Calculated properties

With MACE-MPA-0 (machine-learned potential), we obtain for a neutral yttrium vacancy (V(Y)) (site 3 of 3) in Y₅CS₅ (P1̄) (33-atom supercell, elemental reference states) a formation energy of 4.18 eV.

Calculations on bismuth substituting for tin (Bi(Sn)) in a sheet of Sn₂GeS₂Se₄ (doped with 25% bismuth) with HSE yield a computed widest gap near the Fermi level of 0.430 eV.

With optB88-vdW, we obtain for Ba substituting for Y in YRhH6 (R-3m) (1 in 4) a computed widest gap near the Fermi level of 1.360 eV and a computed gap between filled and empty levels of 0.000 eV.

With HSE, we obtain for the (110) surface of ScGa2N3 (Cmc21) (9.7 Å film) a computed smallest direct gap of 3.333 eV.

Calculations on Fr₂Te₃ (Cmc2₁) with r²SCAN+D4 (remark: doubtful) yield a hole mass (harmonic mean over directions) of 1.289 m_e.

With vdW-DF-cx, we obtain for a RhAsTe(001) slab (P2₁3) (6.2 Å thin film) an ionization potential of 4.80 eV.

Calculations on ordered NbW₀.₅Mo₀.₅S₄ (Pm) with GFN1-xTB (tight binding) yield a density of states within about 0.4 eV of the Fermi level of 0.639 states/eV per atom.

Calculations on copper substituting for iron (Cu(Fe)) (next to 1 Fe, 7 Ru and 6 V) in V₂Ru₃Fe₃ (R3m) (substitution level 1/12) with r²SCAN (remark: doubtful) yield a substitution energy of 0.58 eV.

Calculations on a TaNbMoP₃(010) slab (Cm) (6.5 Å thin film) with AM05 yield a computed band gap of 0.00 eV.

With GGA-PBEsol, we obtain for a neutral Y vacancy in tetragonal YOCl (P4/nmm) (24-atom cell, from the pure elements) a formation energy of 13.56 eV.

Calculations on ThPtIn (P6̄2m) with r²SCAN+D3(BJ) yield a density of states within about 0.4 eV of the Fermi level of 0.453 states/eV per atom.

Calculations on an YAgAl(112̄0) slab (P6̄m2) (4.6 Å thin film) with HSE12s (remark: doubtful: the cells may differ in a second way, such as a distortion that only some of them made, so their differences needn't come from the stated change) yield a density of states within about 0.2 eV of the Fermi level of 0.748 states/eV per atom.